Calculated properties

Within DFT (LDA), WRuIrRh (space group No. 47) is found to have a volume of 13.8 Å³ per atom. Within TM, PtNi3Se6 (space group No. 146) is found to have a volume of 17.7 Å³ per atom. Ca4SnAs (space group P4/mmm) was studied in optB88-vdW, where its volume equals 31.5 Å³ per atom. Within HSE06+D3(BJ), SiSe2F5 (space group No. 12) is found to have a volume of 15.7 Å³ per atom.